Simulation summary

Compound & Case & Functional & Remark & Harmonic vibrational frequency of the band's lowest mode [cm-1] & Harmonic wavenumber of the highest mode in the band [cm-1] & Harmonic wavenumber for polarization perpendicular to the surface [cm-1] & ν̃_harm for in-plane polarised light [cm-1] \\
\hline
a-SiO2 (4.1 OH/nm²) & band of the antisymmetric C-H stretch of CH3 bonded to Si (4 modes per cell) at the reacting site after the step O-H* + SiMe3(NEt2) → O-SiMe2(NEt2)* + CH4, cell area 1.5 nm² & r2SCAN+rVV10 & such values missed their lab check in r2SCAN+rVV10; one small patch, and a learned potential made the glass; the product may have lower forms & 3090 & 3126 & 3109 & 3097 \\